Simulation summary

[rev-vdW-DF2//r²SCAN+rVV10] clean In2O3(111) surface of the bixbyite phase, reaction In(CH3COO)* + CH3COOH(g) → In(CH3COO)2* + H* (on O) at a top In atom (originally bonded to 5 O), 1.78 nm² cell (remark: not checked against measurements; a state may be metastable): reaction energy of the ligand's uptake = -0.73 eV
[r2SCAN] low-density non-crystalline InGaZnO4 (mass density 5.53 g/cm³), O atom (bonded to 1 In, 1 Ga and 1 Zn; 2.42 Å from the defect) at an O vacancy holding two H (charge 0; as two H on metals; the missing O was bonded to 1 In and 2 Ga; nearest metals Ga at 1.6 Å, In at 2.2 Å, Ga at 2.5 Å, Zn at 2.9 Å and Ga at 3.6 Å) (remark: not checked against measurements; a learned potential made the glass; with the core hole its sign may differ): initial-state O 1s binding-energy shift (relative to its element's mean in the defect-free film) = -0.02 eV, initial-state O 1s binding-energy shift (relative to the same atom without the defect) = 0.47 eV